DFT results

r2SCAN+D3(BJ)-ATM run on Mg2ZnO3 (Ama2, orthorhombic) finished: volume = 14 Å³/atom
DFT (LDA) run on Mg5Zn3O8 (P2/m), Ag substituting for Mg (site 3 of 3), 1 in 10 (remark: doubtful: the moment doesn't fit the electron count, so bands are partly filled on this k-mesh) finished: net spin moment of the cell = 0.785 μB, largest spin moment on one atom = 0.303 μB
HISS run on FeCo9 (P-6m2) (remark: doubtful: the cell isn't fully relaxed) finished: density of states within about 0.4 eV of the Fermi level = 0.333 states/eV per atom, spin polarisation near the Fermi level = -35.16 %, largest spin moment on one atom = 3.203 μB
r2SCAN+SOC run on (11-20)-oriented ordered Hf0.5Ti0.5N surface (R-3m, rhombohedral), 9.3 Å thick film (remark: doubtful: it includes the strain energy of another functional's geometry) finished: surface energy = 2.9 J/m2
DFT-r2SCAN run on (101)-oriented Ta4FePt surface (P4/mcc, tetragonal), 7.9 Å thick film finished: mean distance to the nearest neighbour = 2.485 Å, distance between the film's outermost nuclei = 6.438 Å, shortest distance between two atoms = 2.306 Å
BEEF-vdW run on Co4LiZnGe2 (P4/mmm, tetragonal) (remark: doubtful: it includes the strain energy of another functional's geometry) finished: energy of mixing from Co2ZnGe and Co2LiGe in the P4/mmm structure = -40.91 meV/atom
r2SCAN+rVV10 run on ScRhNiZn (F-43m, cubic) finished: density of states within about 0.4 eV of the Fermi level = 0.449 states/eV per atom
DFT-PBEsol run on (11-20)-oriented RuCo2Ni2Al5 surface (Cm, monoclinic), 4.1 Å thick film finished: net moment = 0.0 μB/atom
DFT-r2SCAN run on Li3RhH4 (Cmcm, orthorhombic), platinum-on-rhodium substitution, site fraction 1/8 (remark: doubtful: two programs disagree under PBEsol) finished: lattice constant a = 3.807 Å
PBEsol+DMFT run on InMnI3, film, in (110) orientation,, ca. 8 Å thick, in the ordered crystal's own setting (remark: not the ground state) finished: largest lasting moment of a d shell in the paramagnet = 4.843 μB, largest instantaneous moment of a d shell = 4.859 μB
DFT-HSE06 run on Rh4Zn3Sb (I4/mmm, tetragonal) finished: density of states within about 0.2 eV of the Fermi level = 0.134 states/eV per atom
DFT (LDA) run on TaV3Te8 (R-3m, rhombohedral), atomically thin sheet, 1L nanosheet (remark: doubtful: it includes the strain energy of another functional's geometry) finished: energy of formation = -0.2 eV/atom
SCAN run on Hf2SnGeO8 (Pmmm), neutral Ge-on-Sn antisite, 48-atom cell, from the pure elements (remark: doubtful: it includes the strain energy of another functional's geometry) finished: defect formation energy = 0.3 eV
DFT-PBEsol run on Cu6InO8 (Fm-3m, cubic), lead-on-indium substitution, site fraction 1/4 finished: substitution energy = 1.5 eV
DD-RSH-CAM run on Cs2ThBr5I (I4mm, tetragonal), neutral interstitial hydrogen, 36-atom host supercell finished: calculated widest gap near the Fermi level = 5.898 eV, calculated gap between filled and empty levels = 5.898 eV, net spin moment of the cell = 1 μB, largest spin moment on one atom = 0.869 μB
DFT-HSE06 run on θ-TaN (P-6m2, hexagonal), molybdenum-on-tantalum substitution, site fraction 1/18 finished: density of states within about 0.4 eV of the Fermi level = 0.065 states/eV per atom